DFT results

crystal, space group, case, method, remark, result
vapor-phase elimination of atomic F from RhF2(NH2) to give RhF(NH2), -, -, PBE0-D3(BJ)//ωB97X-D3(BJ), not checked against measurements; a ground state's spin is unsure, bond cleavage energy at 0 K 3.42 eV
ZrO2, Pca21, Ca on Zr's site, r²SCAN, -, number of unpaired electrons in the 0 charge state 0.0; number of unpaired electrons in the -1 charge state 1; number of unpaired electrons in the -2 charge state 0.0
clean CoSi2(111) with the surface stacking sequence Si/Co/Si, -, "surface Si atom (bonded to 3 Co and 2 Si, and to N of the adsorbate; 0.1 Å above the adsorbate-free surface's top heavy atom; one of 3 alike) beside intact adsorbed Zr(NMe2)4, coverage 0.91 per nm²", r2SCAN ΔSCF on r2SCAN+rVV10 geometries, "its lab check passed, but had no case like this", "E_B(Si 2p3/2) (E_F = 0, calibrated to one experimental line) 99.36 eV; Si 2p3/2 relative binding energy (substrate line set to zero) -0.03 eV; Si 2p3/2 initial-state shift vs. the substrate line -0.07 eV; Si 2p3/2 XPS shift due to final-state effects, measured from the substrate's own peak 0.04 eV"
clean bixbyite-type In2O3(111), -, "etch step HCl(g) → Cl (on 2 In) + H (on 1 O) (HCl splitting its H-Cl bond, starting over In and O), 1.78 nm² cell", r2SCAN+rVV10, -, "zero-point energy difference, product minus isolated reactants 0.15 eV"
gaseous WCl5(SH)⁻, -, "doublet, anion of: pentachloro(sulfanyl)tungsten", ωB97X-D3(BJ), -, ∠(Cl–W–S)_max 178 °
unimolecular gas-phase decomposition of Rh(OH)2 to Rh(OH) + OH, -, -, CCSD(T)//ωB97X-D3(BJ), not checked against measurements, bond cleavage energy at 0 K 3.39 eV
NiAl, Pm-3m, aluminum-site vacancy, RPBE + dilute-defect thermodynamics, the same calculation in r2SCAN missed its lab check on diffusion in compounds, "apparent defect formation energy at 300 °C, stoichiometric composition 1.54 eV; apparent defect formation energy at 300 °C, 0.2 at.% excess Al 2.16 eV; apparent defect formation energy at 300 °C, 0.2 at.% excess Ni 1.24 eV"
a-Al2SiO5, -, "one H2O molecule, at one cell's lowest site, centred 2.09 Å from the nearest atom of the undisturbed glass, closest contact H to O 1.47 Å, at rest", r2SCAN+rVV10, "a learned potential made the glass; bonds of the glass change; for the intact gas, which may also react with the glass", 7th highest harmonic vibrational wavenumber of the guest in the rigid glass 560 cm-1; 8th highest harmonic vibrational wavenumber of the guest in the rigid glass 390 cm-1; 9th highest harmonic vibrational wavenumber of the guest in the rigid glass 220 cm-1
monoclinic Ga2O3, -, "defect pair of interstitial hydrogen and a carbon dopant on an oxygen site, charge +1, on the O site with 3 Ga at 1.84 to 1.94 Å, atom: C with 1 O at 1.61 Å and 3 Ga at 1.93 to 1.98 Å, part of the defect", r²SCAN, -, C Bader charge q (ground state) -0.77 e
amorphous InGaZnO4 of low density (5.24 g/cm³), -, "O atom (neighbours Zn at 1.94 Å (which has 4 O), In at 2.09 Å (5 O), Zn at 2.10 Å (4 O), In at 2.23 Å (5 O); 2.66 Å from the defect) at interstitial H (charge 0; as H on metal; nearest metals Zn at 1.8 Å, Ga at 3.1 Å, Zn at 3.2 Å, In at 3.2 Å and In at 3.3 Å)", HSE06 on r2SCAN geometries, a learned potential made the glass; this form is never the stable one in HSE06, l = 0 component of the spin population in the atom's PAW augmentation sphere 0.002 electrons; n_p↑ − n_p↓ within the atomic PAW sphere 0.043 electrons
zinc-blende AlP, F-43m, "interstitial O, charge -2", r²SCAN, -, O-Al bond length (4 nearest Al atoms) 1.96 angstrom; longitudinal force constant Φ_L(O–Al) for the 4 Al atoms nearest to O 2.5 eV/Å²; O-P bond length (6 nearest P atoms) 2.89 angstrom; longitudinal force constant Φ_L(O–P) for the 6 P atoms nearest to O 3.1 eV/Å²
pristine α-Al2O3(0001), -, "C atom (bonded to 3 H and Si; C-Si 1.85 Å; one of 2 alike) of intact adsorbed SiMe3(OMe), coverage 0.73 per nm²", r2SCAN ΔSCF on r2SCAN+rVV10 geometries, "not checked against measurements; at best metastable, as a reacted form is lower", core-level C 1s binding-energy shift (relative to C bonded to 3 H and Si in gaseous SiMe3(OMe)) -0.26 eV; initial-state part of the C 1s shift (relative to C bonded to 3 H and Si in gaseous SiMe3(OMe)) 0.62 eV; final-state (screening) part of the C 1s shift (relative to C bonded to 3 H and Si in gaseous SiMe3(OMe)) -0.88 eV
gaseous Ga(tBu)2, -, name: bis(tert-butyl)gallium, ωB97X-D3(BJ), -, ZPE correction 6.590 eV
second intermediate in the aqueous cleavage of the Sn-O bond of Sn(CH3)(OH)2-OSn(OH)2CH3 (a cluster model of a tin-oxo resist) by two HF, -, "3 further explicit waters, etchant at 1 mol/L, its parts already together, a path on which the metal first binds the new group; at this point: with the bond whole and a new group other than water on the metal", ωB97M-V/SMD//B3LYP-D4, -, Wiberg index of the scissile Sn–O bond to the leaving group 0.65; IAO charge on the central Sn atom 1.87 e; IAO charge on the leaving O -1.00 e; Wiberg bond index of the newly formed Sn–F bond 0.40
loss of a neutral C atom from gaseous CH⁺ to give H⁺, -, -, ωB97M-V//ωB97X-D3(BJ), not checked against measurements, fragmentation energy at 0 K 6.24 eV
reaction Ru(acac)(CO)* → Ru(acac)* + CO* on Ru(10-15), -, acac: acetylacetonate, optB88-vdW//rev-vdW-DF2, the same calculation in rev-vdW-DF2 missed its lab check, E_a from the adsorbed reactant 0.14 eV